Computed values

crystal & system & functional & remark & result \\
\hline
a-MoO3 with 4.1 OH/nm² (Mo native oxide model) & full inhibitor layer of bis(dimethylamino)dimethylsilane (bound by SiMe2(NMe2)2 + H* → SiC4H12N* + C2H7N), 1.46 nm² cell, 2.0 molecules per nm² & r²SCAN+rVV10 & one patch of a glass that a learned potential made; this layer may not form & fractional surface coverage by the molecules' van der Waals spheres 0.78; widest opening diameter 3.0 Å; average height of each molecule's highest atom above the surface 3.6 Å \\
(101) surface of α-cristobalite SiO2 with an areal chlorine density of 4.9 nm⁻² & reaction MoCl5 → MoCl4* + Cl* (opening one of the surface's Si-O bonds), 1.63 nm² cell & r²SCAN+rVV10 & this method missed its lab check on barriers; a lower path may exist & reaction barrier from the adsorbed state 3.21 eV; transition-state energy relative to the separated reactants 2.81 eV \\
bare (110) face of tungsten & reaction C2H5S* + H2O → EtSH + OH* at a full inhibitor layer of ethanethiol (bound by EtSH → C2H5S* + ½ H2; 6.1 per nm²), 1.48 nm² cell, gas at 10 Pa & transition-state theory on optB88-vdW//r²SCAN+rVV10 & r2SCAN+rVV10 missed its lab check on layers' densities and losses & Arrhenius activation energy of the reaction from the adsorbed state at 250 °C 0.37 eV; lg(k/s⁻¹) for the reaction starting from the adsorbed state, 250 °C 4.6; log10 of the reverse rate constant in s⁻¹ at 250 °C 11.8; Arrhenius activation energy for product desorption into the gas phase at 250 °C 1.15 eV; base-10 logarithm of the product desorption rate constant in s⁻¹ at 250 °C 7.3; log10 of the reactive sticking probability at 250 °C -12.4 \\
clean (100) surface of TiN & reaction [C4H9S]* + AlH3(NMe3) → H* + [C4H9S]AlH2(NMe3) (AlH3(NMe3) = trihydrido(trimethylamine)aluminium) at a full inhibitor layer of butanethiol (bound by BuSH → C4H9S* + ½ H2; 5.6 per nm²), 1.78 nm² cell & rev-vdW-DF2//r²SCAN+rVV10 & not checked against measurements; a higher saddle may lie on the way; from a constrained structure, not a true saddle; the reference layer relaxed to a lower form; the top is only an upper limit; the top may be a constrained point on the way into the layer & transition-state energy relative to the separated reactants 1.82 eV \\
bare (0001) face of ruthenium & trihydrido(trimethylamine)aluminium adsorbed on a full inhibitor layer of (dimethylamino)trimethylsilane (bound by SiMe3(NMe2) → SiC5H14N* + ½ H2; 1.9 per nm²), 1.57 nm² cell & rev-vdW-DF2//r²SCAN+rVV10 & not checked against measurements; it binds more strongly between the inhibitors & adsorption energy for molecular (undissociated) adsorption, negative if favorable -0.39 eV \\
bare (111) face of platinum & reaction C6H15O3Si* + H2 → Si(nPr)(OMe)3 + H* at a full inhibitor layer of trimethoxy(propyl)silane (bound by Si(nPr)(OMe)3 → SiC6H15O3* + ½ H2; 1.8 per nm²), 1.67 nm² cell & optB88-vdW//r²SCAN+rVV10 & r2SCAN+rVV10 missed its lab check on layers' densities and losses; the saddle may be that of another motion & reaction barrier from the adsorbed state 0.33 eV; transition-state energy relative to the separated reactants 0.25 eV; highest energy barrier from a minimum lying on the path itself 0.71 eV \\
bare (110) face of copper & MoO2Cl2 adsorbed on a full inhibitor layer of (dimethylamino)trimethylsilane (bound by SiMe3(NMe2) → SiC5H14N* + ½ H2; 1.9 per nm²), 1.08 nm² cell & r²SCAN+rVV10 & - & shortest distance from the molecule's O to the surface's Cu 1.89 Å; d_min(Mo_molecule–C_inhibitor) 2.18 Å; Δz of the precursor's Mo from the undisturbed layer's top heavy atom, positive above it -1.2 Å; Bader net charge of the adsorbate -0.64 e \\
amorphous Si3N4 with 4.3 NH2 and 4.3 NH per nm² & bis(ethylcyclopentadienyl)ruthenium adsorbed on a full inhibitor layer of pinacolborane (bound by HBpin + H* → BC6H12O2* + H2; 1.7 per nm²), 1.16 nm² cell & r²SCAN+rVV10 & not checked against measurements; one patch of a glass that a learned potential made; the slab has a lower form & adsorption energy for molecular (undissociated) adsorption, negative if favorable -0.74 eV \\